compound & symmetry & theory & remark & energy of mixing from HoN and YN in the Fm-3m structure [meV/atom] \\
\hline
HoY$_{3}$N$_{4}$ & #221 & AM05+U & doubtful: it includes the strain energy of another functional's geometry & 202.1 \\